Formula, Space group, System, Functional, Remark, Result
RuSi2, Fm-3m, -, DFT (PBE), -, density of states within about 0.2 eV of the Fermi level 0.726 states/eV per atom; mean Fermi velocity 5.708 10⁵ m/s
ordered Sc0.75Ga0.25N, "Cmmm, No. 65", -, DFT (PBEsol), -, formation energy -1.6 eV per atom
K3TaNb2O9, "Cmmm, No. 65", -0.5% uniaxial strain along [010], DFT (PBEsol), -, mean electron effective mass 0.38 electron masses
Zr2TeS2Se, -, "two-dimensional structure, on the lattice of Sn2TeS2Se", hybrid DFT (HSE06), "doubtful: the step to a band edge, which was taken from another method's bands, may not hold here", calculated smallest direct gap 0.675 eV
ordered Hf0.5Ti0.5N, "P-3m1, No. 164", -, WC, -, calculated band gap 0.0 eV
PbTi2SnO6, "P4mm, No. 99", -, GLLB-SC, -, calculated band gap 1.9 eV
ordered Ta0.5Nb0.5Co3, "P-6m2, No. 187", -, DFT (PBE), -, volume 12 Å³ per atom
Ge3As4, P31c, -, DFT (PBEsol), without LO-TO splitting, highest zone-center phonon frequency 264 cm⁻¹